formula & space group & functional & size of the Ni NMR quadrupolar coupling C$_{Q}$ [MHz] & position of the highest-frequency peak in the nickel NQR spectrum [MHz] \\
\hline
tetragonal Ca$_{2}$NiPt$_{3}$Ga$_{4}$ & P-4m2, tetragonal & r2SCAN & 4.79 & 2.40 \\